crystal & system & method & remark & Schottky barrier for electrons ΦBn (P away from the contact) [eV] & electron barrier height for polarization directed toward the interface [eV] & EF − EV at the interface that the polarisation points away from [eV] & EF − EV at the interface that the polarisation points towards [eV] \\
\hline
MFM capacitor at V = 0 (film: Pca21 ZrO2 (001), both electrodes: TiN (111) with Ti termination) & 8 cation planes thick, rock-salt TiN strained to fit the film, abrupt single-domain model, polarization counted from cubic fluorite, with 1/2 H added for each outermost cation at its top interface, polarized toward the top interface & r2SCAN+rVV10 & the same calculation in HSE06 missed its lab check & 0.91 & 0.65 & 3.51 & 3.77 \\